First-principles data

| formula | space group | functional | one-dimensional rms displacement of Mg atoms at 298 K [Å] | one-dimensional rms displacement of Fe atoms at 298 K [Å] | one-dimensional rms displacement of As atoms at 298 K [Å] | one-dimensional rms displacement of O atoms at 298 K [Å] |
|---|---|---|---|---|---|---|
| rhombohedral Mg$_{2}$FeAsO$_{6}$ | R3 | r2SCAN+U | 0.068 | 0.062 | 0.051 | 0.067 |